First-principles data

HfTeSe (space group Pnma)
functional: r²SCAN
net spin moment: 0.00 μ_B/atom

Nb-doped (10^19.42 cm⁻³) WSe₂ alloyed with 10% WS₂ and grown at 1025 °C with an anion share of 0.7
functional: VASP (PBEsol)
log₁₀ of the hole density in cm⁻³: 19.14
log10 concentration at the solubility limit (at./cm³): 21.16
supersaturation in energy terms: -0.960 eV

GaAs containing 10^18.3 Mg atoms/cm³, grown at 900 °C and anion richness 0.6 (0 = anion-poor, 1 = anion-rich)
functional: our DFT code (r2SCAN)
log₁₀ of the hole density in cm⁻³: 18.30
acceptor binding energy: 0.0208 eV
log10 of the compensating charge concentration in cm⁻³: 13.52
supersaturation in energy terms: -0.622 eV

NiAcGe₂ (space group Cmcm), (131) surface, ISPIN = 1
functional: r²SCAN
electron work function: 3.38 eV

TiYO₂N (space group Cc)
functional: r²SCAN
net spin moment: 0.00 μ_B/atom

4-fold vacancy next to a single La atom in polar HfO₂ (Δμ(O) = −3 eV)
functional: our DFT code (r2SCAN, Freysoldt)
trap depth of the first electron: 1.88 eV
relaxation energy for the first trapped electron: 1.09 eV
E_bind: 1.36 eV

WSe₂ containing 10^19.3 Ta atoms/cm³, grown at 650 °C and anion richness 0.6 (0 = anion-poor, 1 = anion-rich)
functional: our DFT code (r2SCAN)
log₁₀ of the hole density in cm⁻³: 18.86
acceptor binding energy: 0.0911 eV
log10 concentration at the solubility limit (at./cm³): 20.64
supersaturation in energy terms: -0.576 eV

Sn₃CuRu₂Nb₃ (space group Imm2), (141) surface
functional: r²SCAN
remark: may be polar
surface energy σ: 1.97 J/m^2

Al₈Be₄Zr (space group I4/mmm)
functional: r²SCAN
calculated density: 3.15 g/cm^3
decomposition energy ΔE_d (compound minus competing phases): 185 meV atom⁻¹
cohesive energy (E_coh): 3.81 eV per atom
Fermi-level density of states: 0.50 per eV per atom

As-doped (10^17.85 cm⁻³) ZnTe alloyed with 10% CdTe and grown at 1000 °C with an anion share of 0.5
functional: VASP (PBEsol with hybrid band edges)
log₁₀ of the hole density in cm⁻³: 17.75
acceptor binding energy: 0.0519 eV
log10 of the compensating charge concentration in cm⁻³: 14.89
supersaturation in energy terms: -0.657 eV

CH3NH2 on a Ge–Si dimer of Si(100) at −3% strain
functional: CCSD(T) embedded in MP2
non-dissociative binding energy: 1.24 eV
activation barrier for H transfer: 1.00 eV
binding energy of the dissociated state: 2.02 eV
energy of the intact adsorbate relative to the dissociated state: 0.780 eV

CuZn3Te4 (space group P63mc), (10-10) surface
functional: GGA-PBE
surface energy σ: 0.24 J/m^2

perovskite potassium magnesium fluoride (space group Pm-3m)
functional: r²SCAN
shear modulus of elasticity: 51 GPa
tensile modulus: 127 GPa
measured: shear modulus 48.75 GPa (cubic perovskite, 293 K, Hill average of single-crystal elastic constants, ultrasonic pulse)

Nb₃ICl₆ (space group I4/mmm)
functional: HSE
calculated smallest direct band-gap energy E_g,dir: 1.04 eV

Cu₄ScBa (space group P6/mmm)
functional: r²SCAN
net spin moment: 0.00 μ_B/atom

SnRe₄₇ (space group P-62m)
functional: r²SCAN
net spin moment: 0.00 μ_B/atom